Within r2SCAN+rVV10, a single adsorbed Ru atom on Ru(0001) surface-alloyed with Si to 25% of the top layer (remark: this method missed its lab check on metal adatoms; the slab's magnetism may be an artefact; the added element's arrangement is assumed) is found to have an adatom binding energy relative to the free atom (negative = bound) of -5.323 eV.

dissociation of H from adsorbed SiH2OC(CF3)(CHC(CF3)(O)), leaving SiHOC(CF3)(CHC(CF3)(O))* with H* also adsorbed, at Rh(111) was studied in harmonic transition-state theory on optB88-vdW//rev-vdW-DF2 (remark: the same calculation in rev-vdW-DF2 missed its lab check on barriers; no saddle, as the path falls straight to the products; a reactant or product has no intact minimum; further bonds break past the saddle), where its log10 kb (s⁻¹ per site, unit coverages) at 300 °C equals 8.7.

Within HSE06 ΔSCF on r2SCAN+rVV10 geometries, a Ti atom (in Cl2Ti; bonded to 2 Cl, and to 2 O of the surface) of the adsorbed product of the step O-H* + O-TiCl3* → (O)2TiCl2* + HCl (earlier: TiCl4 binds at O-H and loses Cl as HCl) on hydroxylated anatase TiO2(001), with 4.7 terminal OH per nm² (coverage 0.78 per nm²) (remark: its lab check passed, but had no case like this; the real surface's full reconstruction is left out; its calibration, in a metal, may not carry over; the product may have lower forms; less sure for a transition metal in a compound) is found to have a Ti 2p3/2 binding energy (referenced to the vacuum level of the adsorbate-free surface, calibrated to one measured line) of 463.27 eV.

gaseous GeH3(NEt2) (name: (diethylamino)germane) was studied in PBE0-D3(BJ)//ωB97X-D3(BJ) (remark: not checked against measurements), where its vertical ionization potential equals 7.87 eV and its adiabatic ionization energy equals 7.35 eV.

Within detailed balance with unit sticking on optB88-vdW//rev-vdW-DF2, CH3CH2CH2CH3 on the (111) surface of nickel (remark: the same calculation in rev-vdW-DF2 missed its lab check on binding energies) is found to have a lg(k_des/s⁻¹) at T = 200 °C of 9.7, a lg(k_des/s⁻¹) at T = 300 °C of 10.7 and a lg(k_des/s⁻¹) at T = 400 °C of 11.3.

Within transition-state theory on r2SCAN-D4//PBE0-D3(BJ), the gas-phase reaction SnCl4 + H2S → SnCl3(SH) + HCl (remark: not checked against measurements; the barrier from the reactants' complex may be much higher) is found to have a log10 of the effective first-order rate constant in s⁻¹ for 100 Pa of coreactant at 200 °C of -2.7, a log10 of the effective first-order rate constant in s⁻¹ for 100 Pa of coreactant at 300 °C of -1.7 and a log10 of the effective first-order rate constant in s⁻¹ for 100 Pa of coreactant at 400 °C of -0.9.

regular indium-oxygen bond near the interface of amorphous Al2O3 on amorphous InGaZn4O7 (2.0 Å into the amorphous InGaZn4O7 from interface 2, total charge 0, reaction: In-O + H2O → In-OH + H-O) was studied in RPBE (remark: one path at one site in one model; more than one step, with one saddle converged; not checked against measurements), where its forward activation energy equals 0.99 eV and its reverse barrier equals 0.54 eV.

The reaction SiH4(g) → SiH3* + H* (dissociative adsorption; SiH3 goes to the N atom and H to the Al atom) at two bonded surface atoms (bare Al and bare N) on clean AlN(11-20) (1.07 nm² cell) was studied in rev-vdW-DF2//r2SCAN+rVV10 (remark: not checked against measurements), where its E_ads of the unreacted molecule (negative = bound) equals -0.75 eV and its energy of reaction, from isolated reactants to product equals -1.58 eV.

Within r2SCAN-D4//ωB97X-D3(BJ), the gas-phase dissociative electron attachment e⁻ + HfHF2 → HfHF + F⁻ (remark: not checked against measurements) is found to have a thermodynamic energy threshold E_thr at 0 K of 3.89 eV.

the rough (010) surface of MnP-type PtSi with 0.5 ML of self-adatoms on random lattice sites (averaged over 2 configurations, surface cell area 134 Å²) was studied in r2SCAN (remark: not checked against measurements), where its share of surface-reflected electrons that conserve k∥ equals 0.38 and its share of reflected electrons that change band equals 0.51.

Er on Zr's site in HfZrO4 (Cmmm) was studied in HSE06 (remark: a lower state may be missing; the host's gap may be too narrow; not checked against measurements; 4f levels left out), where its (1-/1+) thermodynamic transition level above the valence band edge equals 0.32 eV and its (1-/1+) thermodynamic transition level below the conduction band edge equals 5.00 eV.

Within RPBE//rev-vdW-DF2, the decomposition of chemisorbed or physisorbed Hf(NH3)Cl2 to surface-bound Hf(NH2)Cl2 and H on Hf/N-terminated HfN(100) (remark: the program warned about an electronic state; the barrier may be too low, as DFT didn't follow the whole path) is found to have a transition-state energy relative to the adsorbed reactant of 0.69 eV.

Within r2SCAN+rVV10, a neutral Pb atom on Si's site in hydrogen-terminated Si(001)-2×1 surface (slab area 2.36 nm² per cell) (remark: its k-points omit Γ, so the gap may be too wide) is found to have a highest occupied level of the slab (with Pb in the fourth atomic layer (between the dimer rows), relative to vacuum) of -5.01 eV, a lowest unoccupied level of the slab (with Pb in the fourth atomic layer (between the dimer rows), relative to vacuum) of -3.65 eV, a highest occupied level of the slab (with Pb in the fourth atomic layer (under a dimer row), relative to vacuum) of -5.01 eV and a lowest unoccupied level of the slab (with Pb in the fourth atomic layer (under a dimer row), relative to vacuum) of -3.67 eV.

Within RPBE-D3//r2SCAN+rVV10, HfCp(NMe2)3 adsorbed on Si(100)-(2×1), with one F on each dimer atom (molecular adsorbate, areal density 0.85 nm⁻²) (remark: not checked against measurements; partly dissociated, with a bond stretched by over 18%; at best metastable, as a reacted form is lower in r2SCAN+rVV10) is found to have an E_ads (negative for stable adsorption) of -0.75 eV.

Within r2SCAN+rVV10, MoCl5 adsorbed on a full inhibitor layer of aniline (bound by aniline → C6H6N* + H*; 2.7 per nm²), less one molecule per cell, on NiSi(010) without adsorbates, in the Pnma convention that takes b as the shortest axis (simulation cell cross-section 1.13 nm²) (remark: not checked against measurements; includes a rearrangement of the surface; the slab has a lower form) is found to have a molecular adsorption energy (negative if bound) of -3.46 eV.

Within rev-vdW-DF2, the reaction Ta(CH3NCH2)(N(CH3)2)4* → Ta(N(CH3)2)4* + CH3NCH2* on Si-terminated TaSi2(10-12) (remark: this method missed its lab check; an earlier saddle may be higher) is found to have a transition-state energy relative to the adsorbed reactant of 1.03 eV.

Within r2SCAN+rVV10, Si0.5Ge0.5(100)-(2×1), with one H on each dimer atom, after adsorbing 19.6 O per nm² (1.23 nm² cell) (remark: a rebuilt layer, which a real surface needn't reach; one random arrangement of the alloy; this method missed its lab check on level shifts) is found to have a valence band edge of the top half of the slab, referenced to the vacuum level of -5.16 eV and a LUMO level of the upper half of the slab relative to vacuum of -3.69 eV.

Within r2SCAN-D4/SMD//B3LYP-D4 with no outer waters, the aqueous conversion of [Fe(C2H6O7P2)(OH)(H2O)3] (octahedral, sextet, ligand bound by 2 phosphoryl O, protonated at alcohol O and phosphoryl O ×2) to [Fe(C2H6O7P2)(OH)(H2O)2] (octahedral, sextet, ligand bound by 1 alcohol OH and 2 phosphoryl O, protonated at coordinated alcohol O and phosphoryl O ×2) (balanced by liquid water; ligand, in any protonation state: 1-hydroxyethane-1,1-diphosphonate) (remark: not checked against measurements) is found to have a standard free energy change ΔG° at 25 °C of 4.6 kJ mol⁻¹.

the gas-phase dissociative ionization e⁻ + TiCl4 → TiCl3⁺ + Cl + 2 e⁻ was studied in ωB97M-V//ωB97X-D3(BJ) (remark: not checked against measurements), where its thermodynamic energy threshold E_thr at 0 K equals 12.79 eV.

layered hexagonal (held flat) AlN with B on 4.17% of the cation sites (clamped to the wurtzite phase's (0001) plane at +1% biaxial strain, one quasi-random Al46B2N48 cell) was studied in LDA (remark: not checked against measurements), where its total energy difference with respect to the wurtzite-phase film equals 334.0 meV per formula unit.

MoO2Cl2 adsorbed on a full inhibitor layer of acetylacetone (enol) (bound by Hacac → C5H7O2* + ½ H2; 2.7 per nm²) on bare Co(0001) (1.47 nm² cell, gas at 10 Pa) was studied in transition-state theory on r2SCAN+rVV10 (remark: not checked against measurements; the adsorbed precursor is ionized, so this holds only at about one per cell; with estimated vibrations), where its log10 of the equilibrium site occupancy (fraction of sites) by the intact molecule at 400 °C, neglecting reactions equals -7.9.

Within LAK ΔSCF on r2SCAN geometries, an In atom (neighbours O at 2.09, 2.12, 2.20 and 2.27 Å; H at 1.82 Å; nearest metal Zn at 3.02 Å; 1.82 Å from the defect) at interstitial H (charge -1; as H on metal; nearest metals In at 1.8 Å, In at 2.0 Å, Ga at 2.7 Å, Zn at 2.7 Å and Zn at 3.0 Å) in InGaZnO4 with an amorphous structure (remark: not checked against measurements; a learned potential made the glass; usually not the lowest form at this charge; includes a lasting rearrangement of the glass; without the cell's charged background, about 0.2 eV higher per unit of positive charge) is found to have an In 3d core-level binding energy shift relative to the In average in the defect-free film of 0.24 eV.

Within transition-state theory on rev-vdW-DF2//r2SCAN+rVV10 (no better than guessing on published processes), the initial uptake of SiH2I2 after the inhibitor (dimethylamino)trimethylsilane (100 Pa; a layer with a one-molecule gap in each cell wherever it stays, which leaves SiOCH with none) on Si(100)-(2×1), with one H on each dimer atom versus methylated amorphous SiO2 (a model of SiOCH), with 2.8 Si-CH3 and 1.4 OH per nm² (10 Pa precursor partial pressure) (remark: this method missed its lab check on sticking probabilities; first steps on ideal surfaces, not a film's selectivity; one patch of a glass that a learned potential made; the limits are for a further step that takes 1 s or no time; the slab may have a lower form; this approach missed its lab check on selectivity; uptake on H-terminated Si is rough) is found to have a lower bound on log10 of the ratio of the uptake rate on H-terminated Si to that on SiOCH at 250 °C of -5.4, a lower bound on log10 of the ratio of the uptake rate on H-terminated Si to that on SiOCH at 400 °C of -3.8, a lower bound on log10 of the ratio of the uptake rate on H-terminated Si to that on SiOCH at 550 °C of -2.7, a high end of the range of log10(rate of uptake on Si with H termination / rate on SiOCH) at 250 °C of -3.6, a high end of the range of log10(rate of uptake on Si with H termination / rate on SiOCH) at 400 °C of -2.4 and a high end of the range of log10(rate of uptake on Si with H termination / rate on SiOCH) at 550 °C of -1.6.

Within DD-RSH-CAM, a Si interstitial defect (Si_{i}) in h-BN (P63/mmc, no. 194) is found to have a shortest Si–N separation, defect charge +4 of 1.75 Å, a shortest Si–N separation, defect charge +2 of 1.96 Å, a shortest Si–B separation, defect charge +1 of 2.14 Å, a shortest Si–N separation, defect charge 0 of 1.96 Å, a shortest Si–N separation, defect charge -1 of 1.95 Å and a shortest Si–B separation, defect charge -2 of 1.96 Å.

Within r2SCAN on r2SCAN+rVV10 geometries, one H2O molecule in amorphous silicon nitride with 20 at.% incorporated H (SiN:H, simulated as Si44N62H26) (at one supercell's bottleneck, ringed by 9 Si and 9 N atoms and centred 1.4 Å from the nearest atom of the empty host, with a closest H–N contact of 1.49 Å) (remark: not checked against measurements; the glass is a bond-switching model; for the intact gas, which may also react with the glass) is found to have a percolation barrier for permeation through the glass, measured from the free gas of 1.15 eV and an activation energy for diffusion, from the most stable site to the top of the easiest path through the glass of 1.73 eV.

KIn4 (I4/mmm) (r2SCAN structure) was studied in LAK, where its resistivity–mean free path product for transport along a, constant-λ approximation equals 17.8 ×10⁻¹⁶ Ω m², its c-axis ρ₀λ figure of merit in the constant-mean-free-path approximation equals 74.9 ×10⁻¹⁶ Ω m² and its resistivity × mean free path (constant MFP, based on direction-averaged conductivity) equals 23.8 ×10⁻¹⁶ Ω m².

Within scalar-relativistic r2SCAN, an isolated neutral Si–Fe atom pair (lowest-energy state found, separate α and β spatial orbitals) is found to have a total spin squared ⟨S²⟩ at an interatomic distance of 1.8 Å of 2.60 and a total spin squared ⟨S²⟩ at an interatomic distance of 2 Å of 3.00.

Within PBE0-D3(BJ)//ωB97X-D3(BJ), the gas-phase dissociative ionization e⁻ + GaMe2(CH2tBu) → GaMe2 + CH2tBu⁺ (rearranged) + 2 e⁻ (remark: not checked against measurements) is found to have a thermodynamic energy threshold E_thr at 0 K of 9.41 eV.

dissociative electron attachment to gas-phase RuH2F yielding H⁻ and RuHF was studied in PBE0-D3(BJ)//ωB97X-D3(BJ) (remark: not checked against measurements; a species has a lower, rearranged form; a ground state's spin is unsure), where its thermodynamic energy threshold E_thr at 0 K equals 1.68 eV.

An As interstitial defect (As_{i}) in 3R-MoS2 was studied in r2SCAN+rVV10 with HSE06 band edges (remark: a lower state may be missing; a charge may not be stable), where its (1+/2+) thermodynamic transition level above the valence band edge equals 0.43 eV and its (1+/2+) thermodynamic transition level below the conduction band edge equals 1.00 eV.

RuCpEt(CO)2 adsorbed on hydroxylated monoclinic HfO2(-111), with 2.3 terminal OH and 2.3 bridging OH per nm² (molecular adsorbate, areal density 0.76 nm⁻²) was studied in r2SCAN+rVV10 (remark: not checked against measurements), where its E_ads (negative for stable adsorption) equals -1.25 eV.

The reaction C2F3O2* + H2O → CF3COOH + OH* at a full inhibitor layer of CF3COOH (bound by CF3COOH + NH2* → C2O2F3* + NH3; 3.4 per nm²) on amorphous Si3N4 with 4.3 NH2 and 4.3 NH per nm² (1.16 nm² cell) was studied in optB88-vdW//r2SCAN+rVV10 (remark: r2SCAN+rVV10 missed its lab check on layers' densities and losses; its edge-sharing tetrahedra may be unusually reactive; one patch of a glass that a learned potential made; the slab has a lower form), where its energy of the adsorbed products relative to the separated reactants equals -0.81 eV, its overall reaction energy, separated reactants to separated products equals 0.05 eV and its product desorption energy equals 0.86 eV.